DFT results

Compound; Space group; System; Method; Remark; Result
hcp elemental cadmium; -; -; rSCAN; -; density of electronic states g(E) within roughly 0.2 eV on either side of the Fermi level 0.270 states/eV per atom
HfMoNb2; P4/mmm; shear strain of +3% between the [001] and [100] directions; LAK; -; "density of electronic states g(E) within roughly 0.2 eV on either side of the Fermi level 1.118 states/eV per atom; mean magnitude of the group velocity on the Fermi surface 4.339 10⁵ m/s"
Ni3Sn; P63/mmc; -; r²SCAN+rVV10; -; "density of electronic states g(E) within roughly 0.2 eV on either side of the Fermi level 0.570 states/eV per atom; energy relative to the Pm-3m phase 2.15 meV atom⁻¹"
Al3Ir; P-3m1; -; WC; -; density of electronic states g(E) within roughly 0.2 eV on either side of the Fermi level 0.410 states/eV per atom
GeMoSiTi; Pmm2; -; PBEsol; -; "density of electronic states g(E) within roughly 0.2 eV on either side of the Fermi level 0.476 states/eV per atom; G_VRH 86.72 GPa; polycrystalline Young's modulus (Hill) 221.7 GPa; Poisson's ratio (Hill) 0.278; polycrystalline longitudinal elastic wave velocity v_l 6.469 km/s; transverse sound velocity v_t of the polycrystalline aggregate 3.586 km/s"
Rb2NaCaF6; Fm-3m; -; optB88-vdW; doubtful: a missing or small moment may come from starting with too little spin, or none; density of electronic states g(E) within roughly 0.2 eV on either side of the Fermi level 2.068 states/eV per atom
SiTi2; P4/nmm; -; r2SCAN; -; "density of electronic states g(E) within roughly 0.2 eV on either side of the Fermi level 0.873 states/eV per atom; direction-averaged Drude plasma frequency 3.693 eV; Drude plasma frequency for light polarized in the basal plane 4.078 eV; intraband plasma frequency ω_p (E ∥ c) 2.767 eV; orientation-averaged ρλ product 11.82 10⁻¹⁶ Ω m²; basal-plane ρλ 9.628 10⁻¹⁶ Ω m²"
InPd2Ta; P4/mmm; -; PBEsol; -; "density of electronic states g(E) within roughly 0.2 eV on either side of the Fermi level 0.651 states/eV per atom; mean magnitude of the group velocity on the Fermi surface 4.951 10⁵ m/s; G_VRH 56.79 GPa; polycrystalline Young's modulus (Hill) 153.4 GPa; second-order elastic constant C11 229.6 GPa; second-order elastic constant C12 133.6 GPa"
Co2InTi; Fm-3m; -; MS1; doubtful; "density of electronic states g(E) within roughly 0.2 eV on either side of the Fermi level 0.777 states/eV per atom; mean magnitude of the group velocity on the Fermi surface 2.865 10⁵ m/s; spin polarization P close to the Fermi level -31.18 %; largest local spin magnetic moment μ_spin 1.143 μB"
AgB4Ba2Ir2Rh; C222; -; PBEsol; -; "density of electronic states g(E) within roughly 0.2 eV on either side of the Fermi level 0.393 states/eV per atom; G_VRH 53.68 GPa; polycrystalline Young's modulus (Hill) 134.9 GPa; Poisson's ratio (Hill) 0.256; polycrystalline longitudinal elastic wave velocity v_l 4.322 km/s; transverse sound velocity v_t of the polycrystalline aggregate 2.474 km/s"
As2CdPb; P-4m2; -; r²SCAN+D3(BJ); -; density of electronic states g(E) within roughly 0.2 eV on either side of the Fermi level 0.117 states/eV per atom
FeInRh2; P4/mmm; under uniaxial strain of -1.5% in the [100] direction; AM05; -; "density of electronic states g(E) within roughly 0.2 eV on either side of the Fermi level 0.959 states/eV per atom; mean magnitude of the group velocity on the Fermi surface 2.130 10⁵ m/s; spin polarization P close to the Fermi level -69.29 %; largest local spin magnetic moment μ_spin 3.184 μB"
CdHg2STe2; C222; -; HSE06; -; density of electronic states g(E) within roughly 0.2 eV on either side of the Fermi level 0.014 states/eV per atom
Ru3Zn; P-6m2; -; HSE12; -; "density of electronic states g(E) within roughly 0.2 eV on either side of the Fermi level 0.367 states/eV per atom; mean magnitude of the group velocity on the Fermi surface 7.591 10⁵ m/s"
HfN4NbW2; P3m1; -; PBEsol; -; "density of electronic states g(E) within roughly 0.2 eV on either side of the Fermi level 0.454 states/eV per atom; G_VRH 136.6 GPa; polycrystalline Young's modulus (Hill) 361.7 GPa; second-order elastic constant C11 595.1 GPa; second-order elastic constant C12 231.9 GPa; second-order elastic constant C13 214.4 GPa"
CoSiTi; P-62m; -; AM05; doubtful: the average over energy may be far from the value at the Fermi level itself, and can even change the other way; density of electronic states g(E) within roughly 0.2 eV on either side of the Fermi level 0.725 states/eV per atom